Calculated properties

1. α-cristobalite SiO2(101) with 4.9 single silanols per nm², band of the Si-O stretch of O bonded to Hf and Si (mixed with the umbrella of SiH3 bonded to O; antisymmetric Hf-O stretch of O bonded to Hf and Si; the lower in wavenumber of 2 such; one mode per cell) at the reacting site after the step Hf-O-H* + SiH3(NiPr2) → Hf-O-SiH3* + HNiPr2 (earlier: HfCl4 binds at O-H and loses Cl as HCl, then H2O replaces the grafted group's Cl with OH, releasing HCl (three times)), 1.6 nm² cell: DFT (PBEsol) (remark: not checked against measurements; the product may have lower forms; rough, from few k-points) sum of the two in-plane components of the infrared intensity per cell 16 km/mol